Nb5Ta (C2/m) by HSE06 -> electronic density of states near the Fermi level (within about 0.2 eV) 1.180 states/eV per atom
Sr3MgO (Pm-3m) by HSE06 (remark: doubtful) -> electronic density of states near the Fermi level (within about 0.2 eV) 0.524 states/eV per atom
MgAlAsO (Pca21) by LDA -> formation enthalpy -1.6 eV per atom
Mg2Lu3In (P-3m1) by GGA-PBEsol -> formation enthalpy -0.2 eV per atom